C3H5CuN4S (P21/c) / r2SCAN+rVV10 / Pugh's ratio B/G: 1.79 / longitudinal wave velocity: 3.99 km s⁻¹ / sound velocity vT (shear mode): 2.25 km s⁻¹ / mean sound velocity vm: 2.51 km s⁻¹ / Debye temperature (ΘD): 345 K / minimum lattice thermal conductivity: 1.0 W m⁻¹ K⁻¹
Al4Ir2CoLa (R-3m) / r2SCAN (remark: metallic, and in good metals electrons carry most of the heat) / Pugh's ratio B/G: 1.71 / longitudinal wave velocity: 5.06 km s⁻¹ / sound velocity vT (shear mode): 2.90 km s⁻¹ / mean sound velocity vm: 3.22 km s⁻¹ / Debye temperature (ΘD): 374 K / minimum lattice thermal conductivity: 0.92 W m⁻¹ K⁻¹
Al3CuY2 (P63/mmc) / r2SCAN (remark: metallic, and in good metals electrons carry most of the heat) / Pugh's ratio B/G: 1.41 / longitudinal wave velocity: 6.01 km s⁻¹ / sound velocity vT (shear mode): 3.62 km s⁻¹ / mean sound velocity vm: 4.01 km s⁻¹ / Debye temperature (ΘD): 445 K / minimum lattice thermal conductivity: 1.0 W m⁻¹ K⁻¹
Ti3HfSb2As2 (P3m1) / r2SCAN (remark: metallic, and in good metals electrons carry most of the heat) / Pugh's ratio B/G: 1.71 / longitudinal wave velocity: 5.19 km s⁻¹ / sound velocity vT (shear mode): 2.98 km s⁻¹ / mean sound velocity vm: 3.31 km s⁻¹ / Debye temperature (ΘD): 364 K / minimum lattice thermal conductivity: 0.85 W m⁻¹ K⁻¹